Y₄Sc₂WO₁₂ in P1 | vdW-DF2 | energy of mixing from Sc6WO12 and Y6WO12 in the R-3 structure 9.642 meV/atom